Within DD-r2SCANH with spin-orbit coupling, Cs2(NO3)Cl [Pnma] is found to have an energy by which the lowest direct gap exceeds the band gap with the DD-r2SCANH functional of 0.00 eV.

FeSi2 [Cmce] was studied in DD-r2SCANH, where its energy by which the lowest direct gap exceeds the band gap with the DD-r2SCANH functional equals 0.07 eV.

2H-WTe2 [P63/mmc] was studied in DD-r2SCANH with spin-orbit coupling, where its energy by which the lowest direct gap exceeds the band gap with the DD-r2SCANH functional equals 0.05 eV.

Within DD-r2SCANH with spin-orbit coupling, RuSiSe [Pmn2_1] is found to have an energy by which the lowest direct gap exceeds the band gap with the DD-r2SCANH functional of 0.26 eV.

LiCu3Re6Te3S8 [R-3c] was studied in DD-r2SCANH with spin-orbit coupling, where its energy by which the lowest direct gap exceeds the band gap with the DD-r2SCANH functional equals 0.02 eV.

WS2 [P6_3/mmc] was studied in DD-r2SCANH with spin-orbit coupling, where its energy by which the lowest direct gap exceeds the band gap with the DD-r2SCANH functional equals 0.99 eV.

Mg3N2 [R-3c] was studied in DD-r2SCANH, where its energy by which the lowest direct gap exceeds the band gap with the DD-r2SCANH functional equals 0.00 eV.

Within DD-r2SCANH, RbErMgBr6 [P312] (remark: 4f levels left out) is found to have an energy by which the lowest direct gap exceeds the band gap with the DD-r2SCANH functional of 0.00 eV.

GaGeAsS [P-6m2] was studied in DD-r2SCANH with spin-orbit coupling, where its energy by which the lowest direct gap exceeds the band gap with the DD-r2SCANH functional equals 0.21 eV.

Within DD-r2SCANH with spin-orbit coupling, Rb2NaSbSe2S2 [Fmm2] is found to have an energy by which the lowest direct gap exceeds the band gap with the DD-r2SCANH functional of 0.00 eV.

NbO2I [Ama2] was studied in DD-r2SCANH with spin-orbit coupling, where its energy by which the lowest direct gap exceeds the band gap with the DD-r2SCANH functional equals 0.23 eV.

clinopyroxene-type LiVO3 was studied in DD-r2SCANH, where its energy by which the lowest direct gap exceeds the band gap with the DD-r2SCANH functional equals 0.13 eV.

Within DD-r2SCANH, Be2B2O5 [Cc] is found to have an energy by which the lowest direct gap exceeds the band gap with the DD-r2SCANH functional of 0.00 eV.

Within DD-r2SCANH with spin-orbit coupling, clinopyroxene ZnSiO3 [C2/c] is found to have an energy by which the lowest direct gap exceeds the band gap with the DD-r2SCANH functional of 0.15 eV.

Within DD-r2SCANH, α-BeSO4 is found to have an energy by which the lowest direct gap exceeds the band gap with the DD-r2SCANH functional of 0.31 eV.

AgTaI6 [R-3] was studied in DD-r2SCANH with spin-orbit coupling, where its energy by which the lowest direct gap exceeds the band gap with the DD-r2SCANH functional equals 0.13 eV.

Within DD-r2SCANH with spin-orbit coupling, ordered Mg0.75Cd0.25Te [P-4m2] is found to have an energy by which the lowest direct gap exceeds the band gap with the DD-r2SCANH functional of 0.00 eV.

ZnSc2O4 [Fd-3m] was studied in DD-r2SCANH with spin-orbit coupling, where its energy by which the lowest direct gap exceeds the band gap with the DD-r2SCANH functional equals 0.00 eV.

gamma-GaSe [R3m] was studied in DD-r2SCANH with spin-orbit coupling, where its energy by which the lowest direct gap exceeds the band gap with the DD-r2SCANH functional equals 0.00 eV.

YFe3RhAs12 [R-3] was studied in DD-r2SCANH with spin-orbit coupling, where its energy by which the lowest direct gap exceeds the band gap with the DD-r2SCANH functional equals 0.46 eV.

MgTe [F-43m] was studied in DD-r2SCANH with spin-orbit coupling, where its energy by which the lowest direct gap exceeds the band gap with the DD-r2SCANH functional equals 0.00 eV.

Sr3Lu4O9 [R32] was studied in DD-r2SCANH with spin-orbit coupling, where its energy by which the lowest direct gap exceeds the band gap with the DD-r2SCANH functional equals 0.00 eV.

CdIn2GeN4 [Pnma] was studied in DD-r2SCANH with spin-orbit coupling, where its energy by which the lowest direct gap exceeds the band gap with the DD-r2SCANH functional equals 0.00 eV.

InPS4 [I-4] was studied in DD-r2SCANH with spin-orbit coupling, where its energy by which the lowest direct gap exceeds the band gap with the DD-r2SCANH functional equals 0.12 eV.